{"formula": "aqueous [Hf(NO3)(OH)3(H2O)3]", "case": "capped octahedral, singlet, ligand bound by 1 O; ligand, in any protonation state: nitrate", "xc": "ωB97M-V/SMD//B3LYP-D4 with no outer waters", "intrinsic atomic orbital (IAO) charge of the Hf atom [e]": 1.73, "intrinsic atomic orbital (IAO) charge of the NO₃ ligand [e]": -0.72, "IAO charge per coordinated H2O (avg.) [e]": 0.17, "mean IAO fragment charge per hydroxido ligand [e]": -0.50, "charge of the most positive hydrogen atom in the intrinsic atomic orbital basis [e]": 0.439}
{"formula": "HfF₂(H₂O)₆²⁺ (aq)", "case": "dodecahedral, S = 0", "xc": "ωB97M-V/SMD//B3LYP-D4 with no outer waters", "intrinsic atomic orbital (IAO) charge of the Hf atom [e]": 1.85, "mean partial charge per fluorine ligand in the intrinsic atomic orbital basis [e]": -0.56, "IAO charge per coordinated H2O (avg.) [e]": 0.21, "charge of the most positive hydrogen atom in the intrinsic atomic orbital basis [e]": 0.449}
{"formula": "aqueous-phase [Hf(NO₂)(OH)₃(H₂O)₂]", "case": "distorted octahedral, singlet, ligand bound by 1 O; ligand, in any protonation state: nitrite", "xc": "ωB97M-V/SMD//B3LYP-D4 with no outer waters", "intrinsic atomic orbital (IAO) charge of the Hf atom [e]": 1.71, "intrinsic atomic orbital (IAO) charge of the NO₂ ligand [e]": -0.64, "IAO charge per coordinated H2O (avg.) [e]": 0.15, "mean IAO fragment charge per hydroxido ligand [e]": -0.46, "charge of the most positive hydrogen atom in the intrinsic atomic orbital basis [e]": 0.441}
{"formula": "[Hf(OH)₅(H₂O)]- (solvent: water)", "case": "singlet octahedral complex", "xc": "ωB97M-V/SMD//B3LYP-D4 with no outer waters", "intrinsic atomic orbital (IAO) charge of the Hf atom [e]": 1.66, "mean IAO fragment charge per hydroxido ligand [e]": -0.56, "IAO charge on the water ligand [e]": 0.15, "charge of the most positive hydrogen atom in the intrinsic atomic orbital basis [e]": 0.429}
{"formula": "aqueous [HfF(OH)(H2O)5]²⁺", "case": "distorted pentagonal bipyramidal, singlet", "xc": "ωB97M-V/SMD//B3LYP-D4 with no outer waters", "intrinsic atomic orbital (IAO) charge of the Hf atom [e]": 1.84, "IAO partial charge on coordinated F [e]": -0.56, "OH ligand charge (IAO) [e]": -0.40, "IAO charge per coordinated H2O (avg.) [e]": 0.22, "charge of the most positive hydrogen atom in the intrinsic atomic orbital basis [e]": 0.451}
{"formula": "Hf(NH₃)(OH)₂(H₂O)₅²⁺ (aq)", "case": "dodecahedral, S = 0", "xc": "ωB97M-V/SMD//B3LYP-D4 with no outer waters", "intrinsic atomic orbital (IAO) charge of the Hf atom [e]": 1.73, "intrinsic atomic orbital charge on the ammonia ligand [e]": 0.25, "IAO charge per coordinated H2O (avg.) [e]": 0.19, "mean IAO fragment charge per hydroxido ligand [e]": -0.47, "charge of the most positive hydrogen atom in the intrinsic atomic orbital basis [e]": 0.443}
{"formula": "aqueous-phase [HfF(OH)₃(H₂O)₂]", "case": "distorted octahedral singlet complex", "xc": "ωB97M-V/SMD//B3LYP-D4 with no outer waters", "intrinsic atomic orbital (IAO) charge of the Hf atom [e]": 1.74, "IAO partial charge on coordinated F [e]": -0.62, "IAO charge per coordinated H2O (avg.) [e]": 0.17, "mean IAO fragment charge per hydroxido ligand [e]": -0.49, "charge of the most positive hydrogen atom in the intrinsic atomic orbital basis [e]": 0.437}
{"formula": "[HfF₂(OH)₄]²⁻ dissolved in water", "case": "singlet octahedral complex", "xc": "ωB97M-V/SMD//B3LYP-D4 with no outer waters", "intrinsic atomic orbital (IAO) charge of the Hf atom [e]": 1.69, "mean partial charge per fluorine ligand in the intrinsic atomic orbital basis [e]": -0.66, "mean IAO fragment charge per hydroxido ligand [e]": -0.59, "charge of the most positive hydrogen atom in the intrinsic atomic orbital basis [e]": 0.378}